DFT results

Calculations on TaRh2B4 (Immm) (uniaxial strain ε = -0.75% along [001]) with DFT-r2SCAN (remark: without LO-TO splitting) yield a maximum zone-center phonon frequency (no LO-TO splitting) of 760 cm^-1.